compound; space group; case; method; minimum optical phonon frequency ω_min at the Γ point (imaginary modes negative) [cm⁻¹]
Pu₂O₂S; P3̄m1; +0.8% strain applied along the [0001] axis; optPBE-vdW; 76.80